Calculated properties

- Al<sub>7</sub>N<sub>2</sub>P<sub>5</sub> [I-4m2]: r2SCAN meta-GGA average volume per atom 17.0 Å³/atom